Calculations on MnRh2Si [I4/mmm] with PBEsol yield a density of electronic states g(E) within roughly 0.4 eV on either side of the Fermi level of 0.483 states/eV per atom, a near-EF spin polarization of 17.97 % and a largest atomic spin magnetic moment of 3.547 Bohr magnetons.
Calculations on an indium substitutional on zinc (In_Zn) (7-fold site) in Zn6La2Ge3 [P-62m] (sublattice concentration 1/18) with r²SCAN yield a density of electronic states g(E) within roughly 0.4 eV on either side of the Fermi level of 0.212 states/eV per atom.
Calculations on Ni6Pd [R-3m] with r²SCAN yield an isotropic aggregate VS of 3.139 km/s and a θD from elastic constants of 465.2 K.
With HSE12s, we obtain for a neutral zirconium-on-tantalum antisite (Zr_Ta) in Ir2TaZr [P4/mmm] (calculated in a cell of 32 atoms) a density of electronic states g(E) within roughly 0.4 eV on either side of the Fermi level of 0.560 states/eV per atom.
Calculations on the (101) surface of MgNb2Rh3 [P4/mmm] (11.2 Å film) with HSE06 yield a vacuum work function of 3.98 eV.
With HSE06, we obtain for the (11-20) surface of SrGe2 [R-3m] (8.2 Å film) (remark: doubtful: the gap is so narrow that the bands may be crossed or inverted) a calculated minimum direct energy gap of 0.265 eV.
With LDA, we obtain for a tin substitutional on germanium (Sn_Ge) (next to 2 Ge and 2 Si) in ordered Si0.5Ge0.5 [P-4m2] (sublattice concentration 1/32) (remark: doubtful: it includes the strain energy of another functional's geometry) a ΔE_sub of 0.39 eV.
With EAM (force field), we obtain for the (110) surface of NiMo4Ta5 [P4/mmm] (6.8 Å thick film) an E_surf of 2.15 J/m2.
With WC, we obtain for SnZr2HfO8 [P-42m] (remark: doubtful) a hole conductivity effective mass (directional harmonic mean) of 2.129 m_e.
With r²SCAN, we obtain for the (100) surface of CoSrNa2O4 [I-4] (5.7 Å thick film) a mean nearest-neighbour (NN) spacing of 1.976 Å, an extent of the slab's atomic coordinates along the surface normal of 4.615 Å and a minimum distance between any two atoms of 1.698 Å.
Calculations on a neutral hafnium-on-niobium antisite (Hf_Nb) in NbHf3C2Si2 [P3m1] (32-atom supercell, elemental reference states) with OFR2 yield a formation energy E_f of -0.53 eV.
Calculations on a germanium substitutional on molybdenum (Ge_Mo) in MoN [P3m1] (sublattice concentration 1/18) with OFR2 yield a density of electronic states g(E) within roughly 0.4 eV on either side of the Fermi level of 0.520 states/eV per atom.
Calculations on RhFe2Ti [F-43m] with PET-OMat-S (machine-learned potential) yield a formation energy of -0.32 eV atom⁻¹.
With r2SCAN+D3(BJ), we obtain for the (110) surface of Al4V5 [I4/mmm] (12.2 Å thick film) (remark: doubtful: it includes the strain energy of another functional's geometry) an E_surf of 2.27 J/m2.
With HSE06, we obtain for a film, in (100) orientation, of Ga2Rh2Y (~8 Å thick, indexed on the ordered crystal's axes, outermost Ga replaced by Al) a calculated energy band gap of 0.00 eV.
Calculations on the (110) surface of NiAuSb [F-43m] (10.6 Å thick film) with LDA yield a vacuum work function of 5.12 eV.
Calculations on a tin substitutional on bismuth (Sn_Bi) in Sr4PBiO [I4mm] (sublattice concentration 1/5) with PET-OMat-S (machine-learned potential) yield a ΔE_sub of 1.04 eV.
With r2SCAN+SOC, we obtain for In substituting for Ag (next to 12 Ag) in Ag2Al [P4/nmm] (1 in 16) (remark: doubtful: it includes the strain energy of another functional's geometry) a ΔE_sub of -0.22 eV.
With MS-PBEl, we obtain for Pt2Nb2S7Br [Cm] (closely spaced impurity pair) (remark: doubtful: it includes the strain energy of another functional's geometry) a defect pairing energy (negative when pairing is favourable) of 1.284 eV.
With SG4, we obtain for Sr substituting for Y (15-fold site) in Y5As3 [P63/mcm] (1 in 20) (remark: doubtful: it includes the strain energy of another functional's geometry) a ΔE_sub of 0.87 eV.
Calculations on a film, in (11-20) orientation, of AlZnPS (~13 Å thick, indexed on the ordered crystal's axes, outermost P replaced by As) with LDA yield a CBM depth below vacuum of 4.13 eV.
With BLYP+D3, we obtain for a strontium substitutional on barium (Sr_Ba) in ZnBaP2O7 [P-1] (sublattice concentration 1/4) (remark: doubtful: it includes the strain energy of another functional's geometry) a ΔE_sub of 0.06 eV.
With SCAN, we obtain for AgRa2ReS4O2 [I4/mmm] a density of electronic states g(E) within roughly 0.4 eV on either side of the Fermi level of 0.322 states/eV per atom.
With HSE06, we obtain for a film, in (111) orientation, of La6CSb2 (~12 Å thick, indexed on the ordered crystal's axes, outermost La replaced by Y) a vacuum work function of 3.51 eV.